DFT results

| Compound | Case | Functional | Remark | Change from the bulk in the spacing between cation layers 1 and 2 (counted from the surface, mean of both faces) [%] | Change from the bulk in the spacing between cation layers 2 and 3 (counted from the surface, mean of both faces) [%] |
|---|---|---|---|---|---|
| substrate-free ZrO₂ film 5 cation layers thick, cut parallel to the (101) plane of the tetragonal P42/nmc crystal | indexed on a 3.6 × 3.6 × 5.2 Å cell, with 3 HCl taken up on each face per 45 Å² cell | r2SCAN+rVV10 | not checked against measurements | 3.3 | 1.5 |